bare TiN(100), inhibitor layer of phenol (bound by phenol → C6H5O* + ½ H2), 1.78 nm² cell, 0.6 molecules per nm² by r2SCAN+rVV10 (remark: its electronic state is in doubt) -> work function φ 3.08 eV